DFT results

r2SCAN gives O_i near the a-ZrO₂/a-Al₂O₃ interface (d = 5.3 Å from interface 1 into a-ZrO₂, bonding: 3 Zr (q = +2), 3 Zr (q = -2)) (remark: one site in one model; the glass itself may hold the carrier; the defect moves or rebonds away from this site; not converged with the cell's size; its depth differs with its charge; the same calculation in HSE06 missed its lab check) a (+2/0) charge transition level above the VBM of amorphous ZrO₂ of 0.05 eV.